With r2SCAN, we obtain for monoclinic Y$_{3}$Pd$_{2}$Al$_{4}$ (No. 12) a reflectance (450 nm) of 41 %, a reflectance (550 nm) of 54 %, a reflectance (633 nm) of 59 % and a reflectance (650 nm) of 61 %.
Calculations on MgHfGa6 (P4/mmm) with r2SCAN yield a reflectance (450 nm) of 70 %, a reflectance (550 nm) of 73 %, a reflectance (633 nm) of 74 % and a reflectance (650 nm) of 74 %.
With r2SCAN, we obtain for tetragonal SrScAu (No. 129) a reflectance (450 nm) of 47 %, a reflectance (550 nm) of 46 %, a reflectance (633 nm) of 49 % and a reflectance (650 nm) of 49 %.
Calculations on TaNbP (Pnma) with r2SCAN yield a reflectance (450 nm) of 52 %, a reflectance (550 nm) of 55 %, a reflectance (633 nm) of 56 % and a reflectance (650 nm) of 56 %.
With r2SCAN, we obtain for monoclinic LaAs$_{2}$P (No. 6) a reflectance (450 nm) of 42 %, a reflectance (550 nm) of 43 %, a reflectance (633 nm) of 42 % and a reflectance (650 nm) of 41 %.
Calculations on orthorhombic Ca$_{2}$PdSi (No. 38) with r2SCAN yield a reflectance (450 nm) of 48 %, a reflectance (550 nm) of 54 %, a reflectance (633 nm) of 56 % and a reflectance (650 nm) of 56 %.
With r2SCAN, we obtain for hexagonal Zr$_{3}$RuGa$_{3}$Ge$_{2}$ (No. 189) a reflectance (450 nm) of 48 %, a reflectance (550 nm) of 48 %, a reflectance (633 nm) of 51 % and a reflectance (650 nm) of 53 %.
With r2SCAN, we obtain for tetragonal Rh$_{4}$AuZnGa$_{2}$ (No. 123) a reflectance (450 nm) of 52 %, a reflectance (550 nm) of 54 %, a reflectance (633 nm) of 54 % and a reflectance (650 nm) of 54 %.